Crystal & Case & Functional & Remark & Stable charge across the gap of monoclinic HfO2 [e] \\
\hline
Hf on Si's site near the interface of monoclinic HfO2(001) on amorphous SiO2 & 4-coordinated site (all O) in amorphous SiO2, 6.3 Å away from interface 2 & HISS & one site in one model; shallow levels aren't counted & 0.00 \\